Compound & Space group & Case & Functional & Remark & Result & observed \\
\hline
SnTiS$_{2}$Se$_{2}$ & C2/m, #12 & - & PBE+D3(BJ) & - & mean atomic volume 22.1 Å³/atom & - \\
Sb2S3 & C2/m & sheet, 1 layer & PET-MAD-S 1.6+D3(BJ) (machine-learned potential) & - & heat of formation -0.31 eV per atom & - \\
AlGaInN$_{3}$ & Imm2, #44 & neutral N vacancy (V$_{\mathrm{N}}$) (next to 2 Ga and 2 In), 30-atom cell & GGA-PBEsol & - & average outward displacement of the defect's nearest neighbors -0.047 angstrom; maximum atomic displacement in the host lattice 0.216 angstrom & - \\
In4B2P3As3 & Cm & - & WC & - & electronic DOS in a window of about ±0.4 eV centered on the Fermi energy 0.048 states/eV per atom & - \\
CoAg & - & (11-20) film, about 8 Å thick, with Cu for the outermost Ag & GGA-PBEsol & - & electronic DOS in a window of about ±0.2 eV centered on the Fermi energy 1.014 states/eV per atom; spin polarization near the Fermi level -67.19 %; largest local magnetic moment (spin contribution) 1.778 μ_B & - \\
ordered Hf$_{0.5}$Ti$_{0.5}$Se$_{2}$ & C2/m, #12 & sheet, 1 layer & r²SCAN & - & calculated smallest direct gap 0.185 eV & - \\
wurtzite AlP & P63mc & Si substituting for P, 1 in 18 & GGA-PBEsol & - & substitutional energy 2.63 eV & - \\
Pb$_{2}$W & P6$_{2}$22, #180 & (0001) slab, 10.2 Å film & PET-MAD-S 1.6 (machine-learned potential) & - & surface energy σ 0.48 J/m2 & - \\
AlTaO$_{4}$ (aluminum tantalate) & C2/m, #12 & (001) slab, 18.5 Å film & MACE-MPA-0 (machine-learned potential) & - & surface energy σ 0.77 J/m2 & - \\
SbNbO4 & Pna21 & neutral Nb interstitial, 48-atom cell & r2SCAN+rVV10 & - & total spin magnetic moment of the cell 1 μ_B; largest local magnetic moment (spin contribution) 0.278 μ_B & - \\
TlBiSeTe & R3m & - & SevenNet-l3i5 (machine-learned potential) & - & mean atomic volume 33.6 Å³/atom & - \\
ZrN (zirconium nitride) & P6$_{3}$/mmc, #194 & (10$\bar{1}$0) slab, 5.5 Å film & r²SCAN & - & work function 3.65 eV & ZrN (Fm-3m): work function = 3.9 eV \\
ZrSiS (zirconium silicon sulfide) & P4/nmm, #129 & (100) slab, 16.0 Å film & TPSS & - & work function 4.49 eV & - \\
Ni$_{3}$Co$_{2}$Fe & C2/m, #12 & - & PET-OMat-S (machine-learned potential) & without LO-TO splitting & highest optical phonon frequency at Γ 282 cm-1 & - \\
NiIrGe & P4/nmm & - & GGA-PBEsol & doubtful: the average over energy may be far from the value at the Fermi level itself, and can even change the other way & electronic DOS in a window of about ±0.4 eV centered on the Fermi energy 0.820 states/eV per atom & - \\
wurtzite AlAs & P63mc & (11-20) surface, 6.0 Å film & r2SCAN+D3(BJ) & - & CBM depth below vacuum 4.45 eV & AlAs (F-43m): electron affinity = 3.5 eV (approximate value) \\
HgZnBiBr & P3m1 & (11-20) surface, 4.7 Å film & GGA-PBE & - & CBM depth below vacuum 3.77 eV & - \\
Co2PtNi3Si6 & Pm & neutral Co-on-Si antisite (site 2 of 6), 24-atom cell, from the pure elements & r²SCAN & doubtful: it includes the strain energy of another functional's geometry & formation energy 1.62 eV & - \\
AlZnScO$_{4}$ & R3m, #160 & - & GGA-PBEsol & - & heat of formation -2.83 eV per atom & - \\
Pb$_{4}$S$_{2}$SeTe & R3m, #160 & (11$\bar{2}$0) slab, 6.6 Å film & r²SCAN & - & ionisation energy 4.75 eV & - \\
CdO & Fm-3m & - & GGA-PBEsol & doubtful & electronic DOS in a window of about ±0.4 eV centered on the Fermi energy 0.050 states/eV per atom & - \\
SnTiSi$_{2}$O$_{8}$ & P3m1, #156 & - & optB88-vdW & - & hole effective mass m$_{h}$* harmonically averaged over directions 1.691 m_e & - \\
α-mercuric iodide & - & sheet, 5 layers & r2SCAN+D3(BJ) & - & CBM depth below vacuum 4.66 eV & - \\
TaHfSe$_{4}$ & C2/m, #12 & sheet, 2 layers & GGA-PBE & - & work function 4.83 eV & - \\